DFT results

## orthorhombic InAgS$_{2}$, V$_\text{In}^{0}$, indium-rich environment
r²SCAN results
defect formation energy: 4.5 eV

## V$_{2}$BaO$_{6}$ in C2/m, (20-1) face, O-terminated, with V beneath
r²SCAN results
occupied surface-state energy relative to the VBM: 0.44 eV
average surface stress (f$_{xx}$ + f$_{yy}$)/2 (positive in tension): -0.1 N/m

## MoBaO$_{4}$ in I4$_{1}$/amd, (101) face, O-terminated, with Mo, O and 2 O beneath, from the bulk band edges
HSE06 results
CBM depth below vacuum: 4.3 eV

## CuAu-ordered InCuS$_{2}$ in P-4m2, Sn$_\text{In}$, at the allowed chemical potentials that minimize its formation energy
r2SCAN with HSE06 band edges results
defect formation energy with E$_{F}$ halfway between the VBM and CBM: 0.26 eV

## sulvanite-type TaCu$_{3}$S$_{4}$, V$_\text{S}$
r2SCAN with HSE06 band edges results
(+/0) donor level above the valence band: 1.08 eV
(+/0) donor level below the conduction band: 1.84 eV
(0/-) acceptor level above the valence band: 2.39 eV
(0/-) acceptor level below the conduction band: 0.53 eV

## rhombohedral DyOF, Dy$_\text{i}$
r2SCAN with HSE06 band edges results
remark: 4f levels left out
(3+/2+) triple donor level above the valence band: 4.18 eV
(3+/2+) triple donor level below the conduction band: 2.48 eV
(2+/+) double donor level above the valence band: 4.55 eV
(2+/+) double donor level below the conduction band: 2.11 eV
(+/0) donor level above the valence band: 5.47 eV
(+/0) donor level below the conduction band: 1.19 eV

## Mg0.938Cu0.062O in Fm-3m, random alloy
r²SCAN results
formation enthalpy: -2.8 eV atom⁻¹

## Zn$_{4}$SrGe$_{3}$ in P4/mmm, (001) face, terminated by a half-occupied layer of Sr, with Ge beneath
r²SCAN results
average surface stress (f$_{xx}$ + f$_{yy}$)/2 (positive in tension): 2.5 N/m